Simulation summary

1. rhombohedral InCdAsS [R3m]: r²SCAN calculated density 5.13 g/cm3, energy relative to competing phases 21 meV per atom
2. cubic Eu₃AsCl₃ [Pm3̄m]: r2SCAN+rVV10 incompressibility 38 GPa
3. tetragonal sodium copper telluride NaCuTe [P4/nmm]: PBE E_form -0.48 eV/atom
4. orthorhombic lithium zinc titanium oxide Li₂ZnTiO₄ [Pmn2₁]: HSE06 calculated minimum vertical gap between the valence and conduction bands 6.13 eV
5. SrFe2O4 [P6322]: r2SCAN+U net magnetization 0.00 μB per atom
6. orthorhombic cesium mercury aluminum sulfide CsHg₂AlS₄ [C222₁]: r²SCAN calculated E_gap 1.41 eV
7. orthorhombic rubidium platinum telluride Rb₂PtTe₂ [Immm]: r²SCAN net magnetization 0.00 μB per atom
8. cubic thallium niobium telluride Tl₃NbTe₄ [I4̄3m]: HSE06 with spin-orbit coupling HSE06 direct–fundamental gap difference including SOC 0.13 eV, HSE06 energy gap without minus with spin-orbit interaction 0.28 eV
9. monoclinic lithium iron indium oxide Li₃Fe₂InO₆ [C2/m]: r2SCAN+U E_form -1.93 eV/atom
10. monoclinic cesium scandium oxide CsScO₂ [C2/c]: r²SCAN net magnetization 0.00 μB per atom
11. PbZrS2 [P63/mmc], no spin: r²SCAN average volume per atom 23.7 Å³/atom
12. tetragonal zirconium ruthenium phosphide ZrRu₂P₂ [I4/mmm]: r²SCAN E_form -0.93 eV/atom
13. orthorhombic cadmium iron oxide CdFeO₃ [Pnma]: r2SCAN+U calculated density 6.76 g/cm3, energy relative to competing phases 76 meV per atom, total density of states (TDOS) at EF 0.13 per eV per atom
14. trigonal lithium iron palladium fluoride LiFePdF₆ [P3̄1c]: r²SCAN average volume per atom 11.6 Å³/atom
15. orthorhombic EuO₂H [Pmn2₁]: r2SCAN+rVV10 E_form -2.44 eV/atom
16. cubic nickel beryllium phosphide NiBeP [F4̄3m]: r²SCAN incompressibility 169 GPa
17. Li3FeF5 [I41]: r2SCAN+U (remark: the magnetic order is undecided) net magnetization 0.44 μB per atom
18. Cs2LiAgH4 [F-43m]: HSE06 average volume per atom 19.4 Å³/atom
19. monoclinic AgSbI₂F₆ [P2/m]: r²SCAN average volume per atom 22.9 Å³/atom
20. CsTl3Br4 [R-3m]: HSE06 calculated minimum vertical gap between the valence and conduction bands 3.54 eV
21. CsPF6 [R-3m]: PBE average volume per atom 18.1 Å³/atom
22. cubic LiSr₂In intermetallic [Fm3̄m]: r²SCAN average volume per atom 34.5 Å³/atom
23. tetragonal lanthanum gold silicide LaAu₂Si₂ [I4/mmm]: the RPA on formation and cohesion (on PBEsol's orbitals) formation energy in the random phase approximation -0.64 eV/atom
24. tetragonal AlGeSbO₆ [P4₂nm]: r²SCAN incompressibility 235 GPa
25. orthorhombic potassium tin fluoride KSnF₅ [C222₁]: PBE average volume per atom 19.1 Å³/atom
26. monoclinic scandium tungsten oxide Sc₂WO₅ [C2/c]: a test of r2SCAN+U's magnetic order (no splitting calculated) average altermagnetic spin splitting (HSE06) 0.000 eV
27. scheelite-type Mo₂LaKO₈ [I4̄]: r²SCAN average volume per atom 14.8 Å³/atom
28. hexagonal CeNi₂Al intermetallic [P6₃/mmc]: r²SCAN E_form -0.49 eV/atom
29. cubic protactinium boride PaB₁₂ [Fm3̄m], compare: mixture: RPBE volume calculated with the RPBE functional 8.24 Å³/atom, formation energy computed using the RPBE functional -0.302 eV/atom
30. hexagonal manganese vanadium nitride MnV₂N₃ [P6̄2m]: r²SCAN average volume per atom 8.5 Å³/atom
31. tetragonal CsCa₂Au₂ intermetallic [I4/mmm]: PBE E_form -0.44 eV/atom
32. triclinic silver copper fluoride AgCuF₅ [P1̄]: r²SCAN calculated density 4.79 g/cm3, E_coh 3.12 eV/atom